tetragonal (P42/nmc) ZrO2 with Zn on 3.12% of the cation sites and compensating vacancies on 1.56% of the O sites, clamped to the polar phase's (111) plane at +2% biaxial strain, in its own lowest orientation, one quasi-random Zr31ZnO63 cell
functional: r2SCAN+rVV10
remark: this method missed its lab check; the tetragonal cell is distorted, and is tetragonal only on average
energy difference from the polar Pca2_1 film, E − E_film(Pca2_1): 0.2 meV per formula unit

monoclinic Hf0.5Zr0.5O2, space group P21/c, with Al on 6.25% and Ta on 6.25% of cation sites, epitaxial constraint: polar phase (001), biaxial strain 0%, orientation of lowest energy for this phase, 1 SQS, Hf14Zr14Al2Ta2O64
functional: HSE06 on r2SCAN+rVV10 geometries
remark: not checked against measurements
energy difference from the polar Pca2_1 film, E − E_film(Pca2_1): -43.4 meV per formula unit

La-substituted Pbca ZrO2 (antipolar orthorhombic), La/(all cations) = 6.25%, compensating O vacancy site fraction = 1.56%, epitaxial constraint: polar phase (001), biaxial strain +2%, orientation of lowest energy for this phase, 1 SQS, Zr30La2O63
functional: LDA
remark: not checked against measurements
energy difference from the polar Pca2_1 film, E − E_film(Pca2_1): -17.1 meV per formula unit

antipolar orthorhombic (Pbca) HfO2 with Gd on 6.25% of the cation sites and compensating vacancies on 1.56% of the O sites, clamped to the polar phase's (001) plane at 0% biaxial strain, in its own lowest orientation, one quasi-random Hf30Gd2O63 cell
functional: HSE06 on r2SCAN+rVV10 geometries
remark: not checked against measurements
energy difference from the polar Pca2_1 film, E − E_film(Pca2_1): -11.6 meV per formula unit

antipolar orthorhombic (Pbca) Hf0.5Zr0.5O2 with Sr on 3.12% of the cation sites and compensating vacancies on 1.56% of the O sites, clamped to the polar phase's (001) plane at -3% biaxial strain, in its own lowest orientation, one quasi-random Zr16Hf15SrO63 cell
functional: HSE06 on r2SCAN+rVV10 geometries
remark: not checked against measurements
energy difference from the polar Pca2_1 film, E − E_film(Pca2_1): -85.4 meV per formula unit

tetragonal (P42/nmc) HfO2 with La on 6.25% of the cation sites and compensating vacancies on 1.56% of the O sites, clamped to the polar phase's (111) plane at -1% biaxial strain, in its own lowest orientation, one quasi-random Hf30La2O63 cell
functional: PBEsol
remark: the same calculation in r2SCAN+rVV10 missed its lab check; the tetragonal cell is distorted, and is tetragonal only on average
energy difference from the polar Pca2_1 film, E − E_film(Pca2_1): 22.9 meV per formula unit

antipolar orthorhombic (Pbca) HfO2 with Er on 6.25% of the cation sites and compensating vacancies on 1.56% of the O sites, clamped to the polar phase's (111) plane at +2% biaxial strain, in its own lowest orientation, one quasi-random Hf30Er2O63 cell
functional: r2SCAN+rVV10
remark: not checked against measurements
energy difference from the polar Pca2_1 film, E − E_film(Pca2_1): -10.7 meV per formula unit

polar orthorhombic (Pca21) HfO2 with Al on 6.25% of the cation sites and Ta on 6.25% of the cation sites, epitaxial constraint: polar phase (001), biaxial strain -2%, orientation of lowest energy for this phase, 1 SQS, Hf28Al2Ta2O64
functional: PBEsol
remark: not checked against measurements
energy difference from the polar Pca2_1 film, E − E_film(Pca2_1): -14.6 meV per formula unit

tetragonal P42/nmc Hf0.5Zr0.5O2 with Ga substituting 12.5% of the cation sites and charge-compensating vacancies on 3.12% of the O sites, epitaxial constraint: polar phase (111), biaxial strain 0%, orientation of lowest energy for this phase, 1 SQS, Hf14Zr14Ga4O62
functional: r²SCAN
remark: the same calculation in r2SCAN+rVV10 missed its lab check; the tetragonal cell is distorted, and is tetragonal only on average
energy difference from the polar Pca2_1 film, E − E_film(Pca2_1): -23.9 meV per formula unit

Ga-substituted polar orthorhombic ZrO2 with Ga on 6.25% of cation sites and 1.56% of the O sites vacant to compensate it, epitaxial constraint: polar phase (001), biaxial strain +1%, orientation of lowest energy for this phase, 1 SQS, Zr30Ga2O63
functional: r2SCAN+rVV10
remark: not checked against measurements
energy difference from the polar Pca2_1 film, E − E_film(Pca2_1): -4.3 meV per formula unit

tetragonal P42/nmc HfO2 with Sc substituting 6.25% of the cation sites and charge-compensating vacancies on 1.56% of the O sites, epitaxial constraint: polar phase (111), biaxial strain +1%, orientation of lowest energy for this phase, 1 SQS, Hf30Sc2O63
functional: LDA
remark: the same calculation in r2SCAN+rVV10 missed its lab check; the tetragonal cell is distorted, and is tetragonal only on average
energy difference from the polar Pca2_1 film, E − E_film(Pca2_1): 34.6 meV per formula unit

Hf0.5Zr0.5O2, orthorhombic Pbca, antipolar, V_O site fraction 1.56%, uncompensated, epitaxial constraint: polar phase (111), biaxial strain 0%, orientation of lowest energy for this phase, 1 SQS, Hf16Zr16O63
functional: LDA
remark: not checked against measurements
energy difference from the polar Pca2_1 film, E − E_film(Pca2_1): -17.0 meV per formula unit

t-phase HfO2 (space group P42/nmc) with 6.25 cation% Sn, epitaxial constraint: polar phase (001), biaxial strain -2%, orientation of lowest energy for this phase, 1 SQS, Hf30Sn2O64
functional: HSE06 on r2SCAN+rVV10 geometries
remark: the same calculation in r2SCAN+rVV10 missed its lab check; the tetragonal cell is distorted, and is tetragonal only on average
energy difference from the polar Pca2_1 film, E − E_film(Pca2_1): 44.7 meV per formula unit

Hf0.5Zr0.5O2, polar orthorhombic phase (Pca21), epitaxial constraint: polar phase (101), biaxial strain +1%, orientation of lowest energy for this phase, 1 SQS, Hf16Zr16O64
functional: r2SCAN+rVV10
remark: not checked against measurements
energy difference from the polar Pca2_1 film, E − E_film(Pca2_1): -0.1 meV per formula unit

tetragonal P42/nmc HfO2 with Al substituting 12.5% of the cation sites and charge-compensating vacancies on 3.12% of the O sites, epitaxial constraint: polar phase (001), biaxial strain 0%, orientation of lowest energy for this phase, 1 SQS, Hf28Al4O62
functional: r2SCAN+rVV10
remark: this method missed its lab check; a more distorted form of the stress-free polar phase is lower; the tetragonal cell is distorted, and is tetragonal only on average
energy difference from the polar Pca2_1 film, E − E_film(Pca2_1): -41.1 meV per formula unit

Mg-substituted Pbca HfO2 (antipolar orthorhombic), Mg/(all cations) = 6.25%, compensating O vacancy site fraction = 3.12%, epitaxial constraint: polar phase (111), biaxial strain +2%, orientation of lowest energy for this phase, 1 SQS, Hf30Mg2O62
functional: PBEsol
remark: not checked against measurements
energy difference from the polar Pca2_1 film, E − E_film(Pca2_1): 2.2 meV per formula unit

ZrO2 in the monoclinic P21/c structure with 3.12% O-site vacancies, uncompensated, epitaxially matched to polar-phase (111) at 0% in-plane biaxial strain, oriented to minimize its own energy, Zr32O62 cell
functional: r²SCAN
remark: not checked against measurements; the monoclinic phase is strongly distorted
energy difference from the polar Pca2_1 film, E − E_film(Pca2_1): 32.7 meV per formula unit

polar orthorhombic (Pca21) Hf0.5Zr0.5O2 with Lu on 6.25% of the cation sites and compensating vacancies on 1.56% of the O sites, clamped to the polar phase's (001) plane at +2% biaxial strain, in its own lowest orientation, one quasi-random Hf15Zr15Lu2O63 cell
functional: r²SCAN
remark: not checked against measurements
energy difference from the polar Pca2_1 film, E − E_film(Pca2_1): -14.6 meV per formula unit

(La, Ta)-codoped t-HfO2 (P42/nmc) with dopants on 6.25% and 6.25% of cation sites, respectively, epitaxial constraint: polar phase (001), biaxial strain 0%, orientation of lowest energy for this phase, 1 SQS, Hf28La2Ta2O64
functional: r2SCAN+rVV10
remark: this method missed its lab check; the tetragonal cell is distorted, and is tetragonal only on average
energy difference from the polar Pca2_1 film, E − E_film(Pca2_1): 43.3 meV per formula unit

Y-substituted Pbca Hf0.5Zr0.5O2 (antipolar orthorhombic), Y/(all cations) = 12.5%, compensating O vacancy site fraction = 3.12%, epitaxial constraint: polar phase (111), biaxial strain +2%, orientation of lowest energy for this phase, 1 SQS, Hf14Zr14Y4O62
functional: r²SCAN
remark: not checked against measurements; the polar phase is strongly distorted
energy difference from the polar Pca2_1 film, E − E_film(Pca2_1): -7.8 meV per formula unit

tetragonal P42/nmc Hf0.5Zr0.5O2 with Sr substituting 6.25% of the cation sites and charge-compensating vacancies on 3.12% of the O sites, epitaxial constraint: polar phase (001), biaxial strain 0%, orientation of lowest energy for this phase, 1 SQS, Hf15Zr15Sr2O62
functional: HSE06 on r2SCAN+rVV10 geometries
remark: the same calculation in r2SCAN+rVV10 missed its lab check; the tetragonal cell is distorted, and is tetragonal only on average
energy difference from the polar Pca2_1 film, E − E_film(Pca2_1): -7.8 meV per formula unit

Be-substituted polar orthorhombic ZrO2 with Be on 3.12% of cation sites and 1.56% of the O sites vacant to compensate it, epitaxial constraint: polar phase (001), biaxial strain +2%, orientation of lowest energy for this phase, 1 SQS, Zr31BeO63
functional: PBEsol
remark: not checked against measurements
energy difference from the polar Pca2_1 film, E − E_film(Pca2_1): -2.0 meV per formula unit